First-principles data

formula & space group & case & method & remark & result \\
\hline
AlOCl & Pca21 & - & r2SCAN+rVV10 & - & highest phonon frequency 848 cm-1; highest longitudinal phonon frequency at gamma 848 cm-1; mean phonon frequency 380 cm-1; Debye temperature of the mean phonon frequency 728 K; widest phonon gap 55 cm-1; zero point energy 70.6 meV/atom \\
MgAl2Se4 & R-3m, No. 166 & temperature: 600 K & r2SCAN+rVV10 & - & lattice thermal conductivity 5.2 W/(m K); isotopically pure lattice thermal conductivity 5.3 W/(m K); lattice thermal conductivity in 100 nm grains 3.8 W/(m K); lattice thermal diffusivity 3.1 mm²/s; isochoric heat capacity 1.69 MJ/(m³ K); heat capacity weighted anharmonic linewidth percent of frequency 2.4 \\
Sc2IrO6 & P42/mnm, No. 136 & - & r²SCAN & may be too low, without LO-TO splitting & highest phonon frequency 785 cm-1 \\
Y3ScO6 & Ia-3 & - & HSE06 & - & electronic permittivity 3.64; refractive index 1.91; birefringence 0.000; reflectance below the gap 0.097; electronic polarisability 15.8 Å³ per formula unit \\